When HfTeS (P2/m, no. 10) (temperature: 600, doping: 20) is calculated with r²SCAN with spin-orbit coupling, the inertial (conductivity) effective mass at 600 K with 10²⁰ electrons/cm³ is 0.68 m0 and the conductivity effective mass at a hole concentration of 10²⁰ cm⁻³ and 600 K is 0.34 m0.